Computed values

[HSE06+D3] triclinic C4H10N4O2 [P-1, #2], under an applied pressure of 4 GPa: calculated band-gap energy = 6.45 eV
[DFT (r2SCAN)] tetragonal Bi1 Ca1 Sb1 Zn1 [I4/mmm, #139], +1% biaxial strain in (100), no Poisson relaxation: calculated band-gap energy = 0.00 eV
[MS-PBEl] tetragonal Co1 Pt1 Ti6 [I4/mmm, #139]: calculated band-gap energy = 0.00 eV
[GFN1-xTB (tight binding)] orthorhombic Ge6 Mg1 [Cmcm, #63] (remark: doubtful: it relaxed to a cell whose proportions differ from the given one's by over 8%): calculated band-gap energy = 0.00 eV